With PET-OMAD-S (machine-learned potential), we obtain for LaN2 (Fm-3m, #225) a mean atomic volume of 15.6 Å³ per atom.
Calculations on Zn3Se2Te (I-4m2, #119) with HSE06 hybrid DFT yield a mean atomic volume of 25.0 Å³ per atom.
With r2SCAN meta-GGA, we obtain for PdNiY2As2 (Pmc21, #26) (remark: doubtful) a mean atomic volume of 19.1 Å³ per atom.
Calculations on CuAg (R-3m, #166) with vdW-DF-cx yield a mean atomic volume of 14.5 Å³ per atom.